Calculated properties

Compound  System  Functional  Remark  Result
zincblende gallium phosphide  Li atom occupying a Ga lattice site (LiGa), charge -1, spin 1/2, about C3v symmetry, nucleus: Ga with 4 P at 2.33 to 2.38 Å, 6.01 Å from the atom with the most spin, mean of 3 alike  DD-PBE0 on HSE06 geometries  rough, as it's sensitive to the k-mesh; the isotropic part lacks core polarization  isotropic hyperfine parameter a(⁶⁹Ga) 1.20 MHz; anisotropic part (A∥ − a_iso)/2 of the ⁶⁹Ga hyperfine interaction 3.88 MHz
the reaction Cu(acac)2* → Cu(CH3C(O)CHC(CH2)O)(acac)* + H* on Al-terminated θ-CuAl2(001) precovered with 1.6 CH3CH(CH2)CH3 per nm²  1.83 nm² cell, acac: acetylacetonate  harmonic transition-state theory on r2SCAN+rVV10//rev-vdW-DF2  the same calculation in rev-vdW-DF2 missed its lab check on clean surfaces' barriers; the surface itself rearranges; a bond is so stretched that an adsorbate may be little more than its pieces; the layer rearranges into a lower form than its reference; an adsorbed state may be short-lived; it may split as it lands; counts from the reactant's rearranged layer; may be too fast, as any rise to the separated fragments isn't counted  log10 kf(200 °C) in s⁻¹ 1.8; log10 kf(300 °C) in s⁻¹ 3.6; log10 kf(400 °C) in s⁻¹ 4.8
N dangling bond (backed by two Si) with added H near the interface of SiO2 on Si3N4 (model 2)  in the amorphous Si3N4, 2.9 Å away from interface 2  HISS  one site in one model; a lower structure may be missing; not checked against measurements  binding energy of H relative to a free H atom (positive if bound), charge state 0 before and after binding 5.22 eV; binding energy Eb referenced to an isolated H atom, positive for a bound state, for the Fermi level at the valence band maximum of amorphous Si3N4 5.22 eV; dissociation energy for release of a free H atom, EF at midgap of a-Si3N4 4.25 eV; energy released on binding a free H atom, with the Fermi level at the conduction-band minimum of amorphous Si3N4 1.61 eV
transition state for diffusion of O into the Al-terminated γ-TiAl(110) surface  indices of the four-atom cell, the most weakly bound atom of an adsorbed layer of 10.2 O atoms/nm² (7 per cell), with the others left on the surface, between its most stable site up to 2.15 Å deep and that 2.15 to 5 Å deep  rev-vdW-DF2  -  greatest distance moved by a host atom under the combined influence of the cell's O atoms 1.31 Å; host-lattice strain energy per cell due to all O atoms 3.72 eV
bilayer of MoSiGeN4 (N-Si-N-Mo-N-Ge-N from the bottom) on MoSiGeN4 (N-Ge-N-Mo-N-Si-N from the bottom) with its upper layer shifted 5/12 of the cell's long diagonal from AbBcBbA AcCbCcA stacking  sites lettered from the bottom, anions in capitals, AbBcBbA BaAcAaB is at 1/3  r2SCAN+rVV10  not checked against measurements  ΔE relative to AbBcBbA BaAcAaB stacking 17.20 meV per unit cell; interlayer separation measured between the facing planes of atoms 2.951 Å
polar orthorhombic (Pca21) Hf0.5Zr0.5O2 with Ce on 12.5% of the cation sites  (111) film at -2% biaxial strain, one quasi-random Hf14Zr14Ce4O64 cell, uniform polarization reversal with oxygen crossing the cation planes, through Pbcm  r2SCAN+rVV10  -  mean distance moved by the anions relative to the cations 0.717 Å; anion effective charge Z_eff averaged over its displacement -2.04 e
4H-silicon carbide  C on the Si site adjacent to a Si monovacancy (CSi–VSi), ground-state structure at each charge state q  DD-r2SCAN  the spin is unsure; not checked against measurements  lowest eigenvalue of the elastic dipole tensor in charge state -1, with the Fermi level at the VBM (positive for lattice expansion) -13.8 eV; middle eigenvalue of the elastic dipole tensor, charge state -1, EF at the valence band maximum (positive for lattice expansion) -12.1 eV; largest eigenvalue of the defect force-dipole tensor at charge -1, with the Fermi level at the valence band edge (positive when the defect expands the lattice) -4.0 eV
perovskite cell of 8 SrZrO3 units with co-substitution of 1 Zr by Zn and 2 Sr by La  most stable configuration found, fully relaxed, P1 symmetry, pseudocubic a ≤ b ≤ c, clamped single-domain values at 0 K  DFT-PBEsol  the same calculation in r2SCAN+rVV10 missed its lab check; the cell is polar, so this may be a frozen ferroelectric's response  lowest principal static dielectric constant 33.0; principal static dielectric constant ε2 (ε1 ≤ ε2 ≤ ε3) 33.9; static dielectric constant εs (largest principal component) 37.4
amorphous Ga-Zn oxide (Ga:Zn = 5:1)  O atom (neighbours Ga at 1.84 Å (which has 4 O), Ga at 1.92 Å (4 O), Ga at 1.93 Å (4 O); 2.0 Å from the defect) at an O vacancy holding one H (charge +1; as H on metal; the missing O was bonded to 3 Ga; nearest metals Ga at 1.9 Å, Ga at 2.0 Å, Ga at 2.3 Å, Ga at 3.4 Å and Ga at 3.4 Å)  DFT (r2SCAN)  such values missed their lab check; a learned potential made the glass  ¹⁷O quadrupole coupling constant (C_Q) 6.53 MHz; EFG tensor asymmetry 0.41
gas-phase dissociative attachment (e + Ni(O2CH)2 → O2CH⁻ + Ni(O2CH))  -  CCSD(T)//ωB97X-D3(BJ)  not checked against measurements; a ground state's spin is unsure  thermochemical onset at 0 K 0.78 eV
H3PO4-induced Sn–O bond scission in SnF3-OSi(OH)3 (a cluster representing tin silicate) in water  3 additional explicit waters, etchant concentration 1 mol/L, via initial coordination of the entering group to the metal  r2SCAN-D4/SMD//B3LYP-D4  this method missed its lab check; includes the metal's uptake of water; the metal may hold too few waters; forms with a further bridge, which can be much lower, were left out  G(reactant complex) − G(separated reactants) at 25 °C -133.5 kJ/mol; ΔG of TS1 for Sn-O bond formation at 25 °C with respect to the separate reactants -77.6 kJ/mol; Gibbs free energy of the first intermediate (bond intact, new non-water ligand on the metal) relative to the separated reactants at 25 °C -144.5 kJ/mol; relative free energy of the bond-intact second intermediate bearing a new non-aqua ligand on the metal (25 °C, sum of isolated reactants set to zero) -122.3 kJ/mol; free energy of the third transition state (Sn-O bond breaking) with respect to the isolated reactants at 25 °C -86.1 kJ/mol; ΔGPC relative to isolated reactants (T = 25 °C) -134.1 kJ/mol
InGaZnO4 quenched into the amorphous state at 270 K ps⁻¹  O atom (bonded to 1 Ga and 2 Zn; to 1 Ga and 3 Zn without the defect; 3.12 Å from the defect) at an O vacancy with one H 3.6 Å away (charge -1; as H on metal; the missing O was bonded to 2 In and 1 Ga; the metals nearest to the vacant site are Zn at 1.5 Å, In at 1.9 Å, Zn at 2.1 Å, Zn at 2.6 Å and Ga at 3.0 Å)  DFT (r2SCAN)  such values missed their lab check; a learned potential made the glass; metals trap two of the electrons, and in HSE06 such forms are almost never as stable as charge +1; includes a lasting rearrangement of the glass; the sign means little, as η is near 1  ¹⁷O quadrupole coupling constant (C_Q) -3.66 MHz; EFG tensor asymmetry 1
amorphous SiO2 with 4.1 OH per nm²  band of the symmetric C-H stretch of CH3 bonded to N (2 modes per cell) at the reacting site before the step O-H* + (O)2Hf(C5H5)(NMe2)* → (O)3Hf(C5H5)* + HNMe2 (earlier: HfCp(NMe2)3 binds at O-H and loses NMe2 as HNMe2, then the grafted group loses NMe2 as HNMe2 to another O-H), 1.5 nm² cell  rev-vdW-DF2  such values missed their lab check in r2SCAN+rVV10; one small patch, and a learned potential made the glass  harmonic band position averaged over modes with intensities as weights 2875 cm-1
β-Si3N4(0001) with 6.0 NH2 and 6.0 NH per nm²  band of the Si-N stretch of NH2 bonded to Si (3 modes per cell) at the reacting site before the step N-H* + HfCp(NMe2)3 → N-Hf(C5H5)(NMe2)2* + HNMe2, 1.5 nm² cell  rev-vdW-DF2  -  mean bond length ⟨r⟩ of the stretching bonds 1.741 Å
Ga vacancy near the interface of Si3N4 on the polar faces of Al0.25Ga0.75N  0.7 Å from interface 1 toward the Al0.25Ga0.75N bulk, metal-polar (0001) Al0.25Ga0.75N/Si3N4 boundary, bonds to 4 N  HISS  one site in one model; a metastable level in HSE06; the same calculation in HSE06 missed its lab check  trap energy ET − EV for the 0/-1 transition, with respect to the Al0.25Ga0.75N valence band 2.18 eV
gaseous RuCpMe(CO)2  name: dicarbonyl(cyclopentadienyl)(methyl)ruthenium  G0W0@ωB97X-D3(BJ)//ωB97X-D3(BJ)  not checked against measurements  ionisation energy of occupied level 1, counted from the highest, degenerate levels grouped 8.3 eV; ionisation energy of occupied level 2, counted from the highest, degenerate levels grouped 8.4 eV; ionisation energy of occupied level 3, counted from the highest, degenerate levels grouped 9.1 eV; ionisation energy of occupied level 4, counted from the highest, degenerate levels grouped 9.7 eV; ionisation energy of occupied level 5, counted from the highest, degenerate levels grouped 10.1 eV; ionisation energy of occupied level 6, counted from the highest, degenerate levels grouped 10.7 eV